First-principles data

crystal & symmetry & system & functional & remark & result \\
\hline
Cr$_3$N & P6$_3$22, no. 182 & - & HSEsol & - & V/N 9.5 A^3/atom \\
Sr$_2$CAs$_2$BrI & Cm, no. 8 & - & HISS+SOC & - & theoretical lowest direct bandgap 1.977 eV \\
ordered AlAs$_{0.25}$Sb$_{0.75}$ & Pmm2, no. 25 & - & r²SCAN & - & highest phonon frequency at q = 0 for the cell used in the calculation 354.4 cm^-1 \\
InCdSbTe & R3m, no. 160 & - & LDA & - & V/N 33.7 A^3/atom \\
PdSe$_2$F & C222$_1$, no. 20 & +2% [100] uniaxial strain & r²SCAN & without LO-TO splitting & highest-frequency Γ mode without LO–TO splitting 319 cm^-1 \\
CuPdPtCr & F222, no. 22 & - & r²SCAN & - & unit cell dimension a 5.544 Å; b lattice parameter 5.549 Å; c-axis lattice parameter 7.223 Å; mass per unit volume 12.46 g/cm^3; mean NN distance 2.666 Å; average bond length from Cr to its 12 closest atoms 2.702 Å \\
CdCa$_3$O$_4$ & Pmmm, no. 47 & under biaxial strain of -0.5% in the (001) plane & r²SCAN & - & ΔE vs. the undeformed cell 0.528 meV atom⁻¹; average in-plane stress (σ$_{xx}$ + σ$_{yy}$)/2 (tensile > 0) -1.260 GPa \\
ordered Si$_{2.25}$Ge$_{0.75}$N$_4$ & P1, no. 1 & - & r²SCAN & - & average bond length from Ge to its 4 closest atoms 1.832 Å \\
GaWS$_4$ & C2/m, no. 12 & - & HSE12s & - & V/N 19.2 A^3/atom \\
RbLi5Bi2 & P3m1 & - & PET-OMat-S+D3(BJ) (machine-learned potential) & - & elastic tensor component C$_{44}$ 3.07 GPa; polycrystalline Poisson's ratio ν (Hill average) 0.283 \\
LaH$_2$I & R$\bar{3}$m, no. 166 & - & DD-RSH-CAM & - & theoretical lowest direct bandgap 3.949 eV \\
Sn$_4$PbTe$_5$ & R$\bar{3}$m, no. 166 & - & r²SCAN & doubtful & harmonic mean of the directional hole effective masses 0.044 m_0 \\
Pd$_4$Ag$_4$Ge & I4/mmm, no. 139 & - & GGA-PBEsol & without LO-TO splitting & highest-frequency Γ mode without LO–TO splitting 196 cm^-1 \\
AgRh$_2$Y$_3$ & P4/mmm, no. 123 & under biaxial strain of +1.5% in the (001) plane & PET-OMAD-S (machine-learned potential) & without LO-TO splitting & highest-frequency Γ mode without LO–TO splitting 186 cm^-1 \\
CdRbSbBr5Cl & P1 & - & PET-OMat-S+D3(BJ) (machine-learned potential) & - & modulus of rigidity (Hill average) 4.61 GPa; isotropic Young's modulus in the Voigt–Reuss–Hill (VRH) scheme 11.75 GPa; highest phonon frequency at q = 0 for the cell used in the calculation 218.5 cm^-1; ΔH$_{mix}$ relative to RbCdSbCl$_6$ (P312) and RbCdSbBr$_6$ (P312) -1.927 meV atom⁻¹; polycrystalline Poisson's ratio ν (Hill average) 0.275; polycrystalline longitudinal elastic wave velocity v$_l$ 1.935 km s⁻¹ \\
CdZn$_3$SeS$_2$Te & Cm, no. 8 & - & HSE & - & V/N 24.3 A^3/atom \\
GaInAsSb & Cc, no. 9 & - & LDA & doubtful: it includes the strain energy of another functional's geometry & heat of formation -0.17 eV/atom \\
TlTeS & Cmcm, no. 63 & external pressure of 4.5 GPa & GGA-PBEsol & - & lowest q = 0 optical phonon frequency ν$_{opt}$ (minus sign if imaginary) 30.63 cm^-1 \\
Ga$_3$V$_2$Ti & Cmmm, no. 65 & +2.4% [010] uniaxial strain & HSE & - & lowest q = 0 optical phonon frequency ν$_{opt}$ (minus sign if imaginary) 174.2 cm^-1 \\
MgBeGe2As4 & I-4 & - & BEEF-vdW & - & heat of formation -0.18 eV/atom \\
In4P3Sb & Amm2 & - & PET-MAD-S 1.6 (machine-learned potential) & - & V/N 27.9 A^3/atom \\
InCoPtSc & F$\bar{4}$3m, no. 216 & - & WC & - & total magnetic moment per atom 0.26 μB per atom \\
CaLaIrCu & Amm2 & - & GGA-PBEsol & - & room-temperature resistivity 24.4 micro-ohm cm \\
MgRbAsBrCl$_5$ & P1, no. 1 & - & BEEF-vdW & - & V/N 31.7 A^3/atom \\